Relaxed structures from a DFT study of a P vacancy near the interface of Al2O3 on In-terminated InP(001)

They can include metastable forms and reference structures, such as a clean host or a free molecule. Learned potentials proposed many of the starting structures, and made any amorphous part.

A periodic cell (Al116H4In112O196P95, charge -1), relaxed in HSE06:
523
Lattice="11.8136 11.8136 0 -11.8136 11.8136 0 0.3338 0.4991 31.6408" pbc="T T T"
In -5.386 5.715 0.025
In -5.39 17.531 0.023
O -3.945 10.811 0.117
O 7.869 10.819 0.11
In 0.514 11.932 0.091
In -11.303 11.957 0.083
In -2.837 3.069 0.17
In -0.329 6.312 0.181
In -2.835 14.883 0.162
In -0.342 18.168 0.197
In 2.742 3.332 0.254
In 2.752 15.11 0.255
In -5.739 11.843 0.45
In 6.069 11.838 0.448
In -2.893 9.218 0.922
In 8.913 9.233 0.931
In -8.883 9.112 0.995
In 2.933 9.078 0.987
P 4.518 4.748 1.587
P 4.506 16.562 1.575
P -1.529 4.656 1.716
P -4.396 13.589 1.721
P 7.413 13.584 1.72
P -1.514 16.469 1.703
P 1.533 1.724 1.838
P -4.492 7.475 1.799
P 7.316 7.48 1.794
P 1.361 7.409 1.86
P -1.169 10.751 1.887
P 10.629 10.786 1.879
P 1.555 13.49 1.85
P 1.343 19.278 1.878
P -7.275 10.65 2.063
P 4.545 10.615 2.053
In 0.007 3.213 3.219
In -2.842 12.113 3.218
In 8.97 12.131 3.243
In 0.021 15.002 3.187
In -5.917 15.082 3.181
In 5.884 15.076 3.16
In 3.044 17.902 3.223
In -2.959 6.087 3.296
In 3.055 6.063 3.254
In -2.952 17.908 3.271
In -5.843 8.993 3.376
In 5.968 8.98 3.396
In 0.049 9.091 3.356
In 2.964 12.083 3.435
In -8.847 12.166 3.416
In 0.047 20.988 3.378
P 1.539 4.625 4.729
P -4.317 10.571 4.693
P 7.493 10.571 4.702
P 1.539 16.441 4.691
P -1.447 19.414 4.731
P -1.453 1.801 4.783
P -4.461 4.644 4.753
P -7.427 7.613 4.782
P -1.433 7.561 4.766
P 4.425 7.564 4.814
P -7.301 13.614 4.79
P -1.416 13.568 4.75
P 4.521 13.576 4.755
P -4.407 16.447 4.752
P 1.577 10.471 4.874
P -10.297 10.659 4.877
In -5.914 6.138 6.221
In 5.971 6.123 6.249
In -2.893 9.085 6.21
In 8.941 9.112 6.22
In -5.819 12.048 6.18
In 0.041 12.028 6.205
In 5.97 12.02 6.191
In -2.893 15.007 6.225
In 2.99 14.996 6.223
In 0.078 17.952 6.178
In 0.041 0.402 6.341
In -2.963 3.21 6.256
In 2.979 3.204 6.306
In 0.091 6.114 6.263
In -8.827 9.142 6.283
In 2.983 8.952 6.411
P 4.535 4.638 7.72
P -1.488 4.702 7.696
P 7.457 7.633 7.685
P -4.461 7.67 7.655
P -1.387 10.515 7.691
P -7.348 10.649 7.7
P 4.497 10.551 7.705
P 10.388 10.609 7.701
P -4.31 13.473 7.68
P 1.525 13.503 7.687
P 7.399 13.506 7.708
P -1.403 16.491 7.679
P 4.444 16.476 7.707
P 1.505 19.442 7.702
P 1.423 1.95 7.91
P 1.612 7.364 7.924
In -2.977 6.203 9.111
In -5.783 14.957 9.132
In 0.066 8.993 9.162
In -5.898 9.143 9.168
In 5.97 9.078 9.18
In -2.854 11.996 9.169
In 2.992 12.016 9.169
In 8.895 12.054 9.182
In -8.841 12.153 9.165
In 0.054 14.992 9.156
In 5.927 14.999 9.175
In -2.874 17.972 9.158
In 2.984 17.965 9.17
In 0.041 20.942 9.173
In -0.081 3.572 9.543
In 3.121 5.748 9.553
P -4.403 4.684 10.621
P -1.479 7.594 10.625
P 1.505 10.529 10.627
P -10.309 10.63 10.628
P -4.373 10.563 10.64
P -1.399 13.5 10.643
P 4.447 13.518 10.64
P -7.291 13.556 10.623
P -4.346 16.494 10.626
P 1.501 16.498 10.64
P 4.471 19.431 10.639
P 4.547 7.578 10.667
P 7.433 10.562 10.656
P 10.336 13.533 10.667
P -1.409 19.445 10.652
In 3.096 3.597 11.712
In -0.078 5.736 11.749
In 2.956 20.915 12.05
In 0.071 0.326 12.14
In 2.928 8.961 12.057
In -2.924 9.056 12.108
In 8.94 9.116 12.122
In 0.051 12.004 12.135
In 5.926 12.031 12.099
In -5.817 12.094 12.087
In -2.863 15.024 12.081
In 2.969 15.011 12.093
In 8.842 14.987 12.121
In 5.96 17.961 12.128
In 6.059 6.179 12.176
In 0.052 17.972 12.151
P 1.591 2.005 13.365
P 1.405 7.392 13.395
P 4.41 10.486 13.464
P -7.36 10.584 13.455
P -1.492 4.621 13.609
P 4.545 4.667 13.565
P -4.357 7.59 13.64
P -1.462 10.515 13.594
P 10.384 10.61 13.597
P 7.378 13.538 13.578
P -4.325 13.571 13.561
P 1.492 13.566 13.585
P -1.405 16.464 13.624
P 4.458 16.469 13.577
P 1.516 19.479 13.619
P 7.553 7.623 13.668
In -8.798 12.206 14.773
In -5.857 9.191 14.947
In 3.005 12.014 14.906
In 2.977 6.099 14.951
In -0.034 8.892 14.976
In 5.97 9.161 14.956
In -2.883 12.081 15.044
In 8.897 12.108 15.045
In 2.991 17.946 15.036
In 0.042 3.2 15.067
In -2.894 6.064 15.149
In -5.847 14.99 15.053
In 5.896 14.977 15.07
In -0.037 20.896 15.104
In 0.03 15.003 15.153
In -2.826 17.901 15.177
P 1.36 10.664 16.314
P -10.382 10.837 16.301
P 4.574 7.562 16.398
P -7.176 13.294 16.418
P 4.606 13.256 16.447
P 4.582 19.426 16.43
P 1.563 4.684 16.543
P -4.538 10.764 16.453
P 7.259 10.768 16.454
P -1.412 13.456 16.628
P 10.402 13.49 16.591
P -4.368 16.397 16.628
P 7.385 16.385 16.626
P 1.561 16.51 16.583
P -1.327 7.423 16.698
P -1.295 19.294 16.729
In 2.937 9.087 17.419
In 2.94 20.99 17.397
In -3.005 9.095 17.508
In 8.791 9.107 17.512
In -8.773 14.749 17.632
In 3.022 14.729 17.649
In -5.529 6.437 17.947
In 6.292 6.426 17.937
In 0.296 0.472 18.129
In 0.309 12.224 18.135
In -2.986 14.78 18.145
In 8.813 14.787 18.122
O 1.492 19.79 18.332
In 0.478 6.129 18.413
O 1.479 7.918 18.362
In 6.029 12.148 18.447
In -5.777 12.15 18.433
In 0.5 17.987 18.451
O -4.525 8.091 18.579
O 7.267 8.1 18.572
O 1.496 2.037 18.765
O 1.479 13.818 18.769
O -4.064 13.206 19.137
O 7.751 13.206 19.13
O -7.406 15.115 19.151
O 4.397 15.112 19.154
H -2.237 4.016 19.269
O -9.132 10.145 19.288
O 2.669 10.112 19.284
O -3.195 10.203 19.333
O 8.612 10.204 19.34
H -2.216 15.815 19.293
O 3.339 5.964 19.673
Al 1.299 8.967 19.742
O -7.492 12.478 19.748
O 3.32 17.776 19.673
Al 1.32 20.818 19.733
O -6.185 10.234 19.8
O 5.618 10.235 19.803
O 4.303 12.471 19.754
O 0.658 4.586 19.893
Al -4.686 9.273 19.898
Al 7.118 9.274 19.9
O 0.659 16.388 19.895
O -5.782 17.625 19.946
O 6.014 17.629 19.948
Al 4.561 4.803 19.997
O -0.397 9.337 20.006
O 11.493 11.79 20.043
Al 4.546 16.615 19.997
O -0.381 21.156 20.008
O -0.319 11.781 20.057
Al 1.095 2.912 20.227
Al 1.085 14.711 20.228
Al -1.736 10.631 20.31
Al 10.082 10.633 20.306
Al -7.842 10.83 20.312
Al 3.953 10.819 20.306
O -0.117 6.937 20.622
O -0.109 18.739 20.608
Al -7.461 14.03 20.736
Al 4.345 14.025 20.739
Al -3.885 13.219 20.949
Al 7.931 13.221 20.942
O -0.426 2.452 21.007
O -0.432 14.259 21.017
Al 3.042 6.779 21.145
O 2.244 8.308 21.097
O -5.593 13.982 21.122
O 6.217 13.98 21.115
Al 3.035 18.596 21.146
O 2.245 20.13 21.088
O 2.563 2.916 21.223
O 2.555 14.724 21.224
O -2.321 12.241 21.322
O 9.496 12.244 21.319
Al 0.395 5.484 21.38
O -4.692 8.209 21.368
O 7.127 8.209 21.366
Al 0.394 17.285 21.38
Al -5.66 6.694 21.521
Al 6.161 6.692 21.519
Al -0.876 8.321 21.497
Al -0.864 20.134 21.489
O -2.282 9.519 21.591
O -7.098 15.81 21.584
O 4.709 15.808 21.583
O -2.27 21.33 21.585
O -3.313 14.854 21.697
O 8.502 14.855 21.687
Al -0.471 12.577 21.764
Al 11.345 12.585 21.762
O -8.661 10.635 21.975
O 3.142 10.636 21.973
Al -1.587 3.236 22.13
O 2.059 5.623 22.128
O 4.501 6.881 22.131
O -4.542 11.951 22.141
O 7.275 11.953 22.134
Al -1.589 15.047 22.14
Al -5.151 15.469 22.122
Al 6.658 15.468 22.114
O 2.056 17.438 22.13
O 4.494 18.696 22.132
O -7.57 12.967 22.336
O 4.243 12.967 22.34
O -0.936 4.872 22.392
O -0.937 16.685 22.393
O -10.61 12.701 22.538
O 1.199 12.7 22.544
O -4.933 17.236 22.541
O 6.876 17.235 22.538
Al 3.022 4.057 22.585
O -1.989 7.37 22.632
Al 2.127 9.24 22.618
Al 3.017 15.868 22.588
O -1.977 19.182 22.625
Al 2.131 21.054 22.616
Al -3.382 8.548 22.668
O 0.309 9.033 22.68
Al -3.371 20.362 22.662
O 0.315 20.841 22.679
Al -5.897 12.872 22.809
Al 5.919 12.87 22.804
Al -2.895 11.505 23.001
Al 8.922 11.508 22.995
Al -8.994 12.12 22.986
Al 2.817 12.122 22.988
O -0.999 11.443 23.182
O 10.82 11.442 23.176
O -0.883 2.299 23.459
O -0.887 14.119 23.474
Al -1.615 6.003 23.644
O -5.353 14.471 23.569
O 6.464 14.47 23.561
Al -1.615 17.817 23.646
O 1.571 3.702 23.764
O 2.855 8.085 23.776
O -3.31 9.964 23.843
O 8.51 9.966 23.837
O 1.567 15.516 23.767
O 2.85 19.897 23.777
Al 0.977 2.02 23.945
O 4.104 4.732 23.869
O 4.099 16.545 23.868
Al 3.783 6.546 23.967
O -4.253 7.693 24.018
Al -0.078 10.206 23.969
Al 0.972 13.833 23.951
Al 3.775 18.356 23.967
O -4.239 19.508 24.014
Al -0.077 22.017 23.965
Al -4.634 6 24.236
O 1.751 10.311 24.225
O -3.028 12.902 24.162
O 8.788 12.905 24.155
Al -4.638 17.82 24.24
O 1.752 22.124 24.224
O -2.937 5.184 24.446
O -2.936 16.999 24.45
O -9.069 13.017 24.539
O 2.743 13.021 24.54
O -0.148 6.339 24.598
O -5.709 12.235 24.587
O 6.109 12.235 24.581
O -0.148 18.149 24.604
Al -4.531 13.535 24.793
Al 7.285 13.536 24.785
Al 1.136 5.086 24.862
O 5.276 6.839 24.856
Al 1.134 16.895 24.87
O 5.263 18.641 24.866
Al -1.584 13.46 25.121
Al 10.232 13.46 25.113
Al 2.363 8.951 25.239
Al 2.361 20.764 25.24
Al -3.679 8.951 25.282
Al 8.141 8.953 25.277
O 0.203 1.419 25.413
O 2.568 5.939 25.378
O -0.854 9.562 25.411
O 0.201 13.227 25.419
Al -6.829 16.356 25.388
Al 4.978 16.378 25.393
O -5.089 16.568 25.413
O 6.723 16.569 25.412
O 2.567 17.748 25.385
O -0.852 21.375 25.409
O -5.491 9.564 25.592
O 6.327 9.568 25.586
O -2.41 7.587 25.755
O -2.405 19.4 25.758
Al -3.36 4.13 25.908
Al -0.493 7.757 25.871
Al -3.358 15.945 25.911
Al -0.492 19.568 25.875
O -1.658 3.325 25.992
Al 5.375 8.163 26.048
O -1.657 15.139 26.003
Al -6.443 8.157 26.052
Al -5.769 11.244 26.067
Al 6.046 11.246 26.061
Al -8.167 13.2 26.06
Al 3.646 13.209 26.059
O -7.254 14.771 26.133
O 4.554 14.784 26.133
O -4.034 14.305 26.234
O 7.778 14.304 26.23
O 0.997 4.28 26.449
O 1.207 8.305 26.372
O 3.693 8.741 26.354
O 1.206 20.119 26.376
O 3.69 20.553 26.356
O -2.125 12.284 26.511
O 9.691 12.285 26.504
O 0.997 16.091 26.459
O -7.278 11.819 26.748
O 4.537 11.825 26.741
O -3.257 9.725 26.886
O 8.559 9.727 26.881
Al -1.579 10.52 26.884
Al 10.237 10.522 26.88
Al 0.712 0.977 26.999
O 4.46 5.32 27.006
Al 0.713 12.789 27.003
O 4.456 17.14 27.02
Al 2.578 5.085 27.137
Al 2.576 16.897 27.148
Al -0.438 3.595 27.248
O -0.756 6.541 27.207
Al -2.521 6.649 27.241
O 6.526 7.457 27.249
O 0.213 11.176 27.249
O -0.755 18.354 27.217
Al -2.519 18.463 27.244
O 0.214 22.991 27.244
O -5.292 7.457 27.255
O -9.46 13.247 27.307
O 2.354 13.248 27.309
Al -0.437 15.407 27.261
O -3.213 5.058 27.444
O -4.914 12.089 27.421
O 6.901 12.088 27.417
O -3.214 16.873 27.447
Al -3.428 13.112 27.605
Al 8.386 13.112 27.597
Al 2.567 8.084 27.74
Al 2.564 19.899 27.746
Al -7.043 15.458 27.892
Al 4.77 15.458 27.894
O -0.306 1.999 28.05
O 1.896 6.425 28.104
O -0.304 13.809 28.058
O 1.894 18.241 28.113
Al -4.179 8.87 28.25
Al 7.635 8.873 28.242
Al 5.519 6.327 28.265
Al 5.516 18.143 28.275
O 3.032 3.792 28.36
O -1.026 9.43 28.421
O 3.033 15.604 28.372
O -1.026 21.249 28.422
O 4.125 7.545 28.534
Al -6.455 12.178 28.544
Al 5.358 12.174 28.539
O 4.122 19.366 28.543
Al 0.245 6.139 28.565
O -5.743 9.684 28.64
O 6.067 9.683 28.627
O -6.964 13.894 28.634
O 4.851 13.89 28.629
O -5.698 16.445 28.643
O 6.117 16.445 28.647
Al 0.243 17.954 28.578
O -2.999 7.482 28.661
O 8.513 14.507 28.747
O -2.999 19.3 28.661
O -0.16 4.435 28.824
O 1.976 9.526 28.847
Al 0.384 10.368 28.778
O -3.306 14.507 28.753
O -0.155 16.247 28.838
Al 0.382 22.189 28.778
Al -8.782 13.739 28.938
Al 3.034 13.733 28.94
Al -3.973 16.081 28.92
Al 7.843 16.08 28.919
O 1.973 21.345 28.851
O -2.627 12.153 29.066
O 9.186 12.154 29.058
O -8.151 11.949 29.334
O 3.665 11.942 29.331
Al -1.161 13.036 29.435
Al 10.646 13.045 29.429
Al -6.666 8.555 29.573
Al 5.15 8.55 29.562
Al -1.826 8.408 29.676
O -3.352 9.557 29.746
O 8.456 9.562 29.74
Al -1.832 20.232 29.675
O -0.356 7.114 29.821
O -0.358 18.933 29.832
O 6.078 7.083 29.944
O -0.037 11.706 29.915
O -0.039 23.531 29.91
O -5.74 7.086 29.951
Al -8.813 10.507 29.965
Al 3.005 10.499 29.963
Al -3.797 11.215 29.999
Al 8.017 11.22 29.994
O -5.393 12.039 30.037
O 6.418 12.037 30.033
O 1.709 2.152 30.144
O 1.713 13.95 30.148
Al 0.55 3.5 30.185
Al 0.558 15.303 30.194
O -3.728 4.83 30.635
O -3.73 16.647 30.634
O -0.933 2.504 30.728
O -7.67 9.375 30.714
O 4.148 9.366 30.706
O -0.93 14.309 30.733
H 4.261 14.817 30.881
H -7.574 14.873 30.855
O 1.264 4.739 31.21
O 1.283 16.523 31.229
O -1.467 8.444 31.429
O -9.713 10.849 31.427
O 2.107 10.829 31.428
O -1.472 20.28 31.429
